Computed values

We ran MACE-MPA-0 (machine-learned potential) on TiBaLi2O4 (I-42m) (remark: without LO-TO splitting) and found that its highest Γ-point phonon frequency is 693 1/cm.
We ran DFT-HSE06 on Mg3CdS2Te2 (Pm) (remark: without LO-TO splitting) and found that its highest Γ-point phonon frequency is 347 1/cm.